NpCeKS4 in #74 / r2SCAN+rVV10 / Fermi-level density of states g(EF) in the presence of SOC 0.84 per eV per atom
CaAcRhZn in Amm2 / r²SCAN / Fermi-level density of states g(EF) in the presence of SOC 0.57 per eV per atom
ThAg3I2Br6 in #12 / r2SCAN+rVV10 / Fermi-level density of states g(EF) in the presence of SOC 0.58 per eV per atom
In3PtPd2Mg3 in #189 / r²SCAN / Fermi-level density of states g(EF) in the presence of SOC 0.31 per eV per atom